ZnSiO₃ (zinc metasilicate) [R3m], (112̄0) surface plane, 11.0 Å film / rigid-ion Morse (force field) / surface energy: 0.33 J/m2
Fe₅Rh (100) [C2/m], 12.9 Å film / MACE-MPA-0 (machine-learned potential) / surface energy: 2.43 J/m2
Ba3LaO4 [I4/mmm], (100) surface, 10.7 Å film / SevenNet-l3i5 (machine-learned potential) / surface energy: 0.00 J/m2
V₂RhC (112̄0) [P6₃/mmc], 7.1 Å film / DFT-PBEsol / surface energy: 3.15 J/m2
Y₂Ge₃N₄O₃ (100) [P4̄2₁m], 7.8 Å film / DFT (r2SCAN) / surface energy: 2.07 J/m2
Ga4NAs2Sb [I-42m], (100) surface, 8.3 Å film / DFT-PBEsol (remark: doubtful: the cells may differ in a second way, such as a distortion that only some of them made, so their differences needn't come from the stated change) / surface energy: 1.05 J/m2
Sc₃PtZn₃Si₂ (101̄0) [P6̄2m], 22.5 Å film / DFT (LDA) (remark: doubtful: it includes the strain energy of another functional's geometry) / surface energy: 1.94 J/m2
Al₃PAs₂ (010) [Cmc2₁], 10.3 Å film / HSE12 (remark: doubtful: it includes the strain energy of another functional's geometry) / surface energy: 0.79 J/m2